DFT results

Sc6Ga2CN7 (space group R-3m), middle pair by r2SCAN → closest separation of the C atom pair 4.258 Å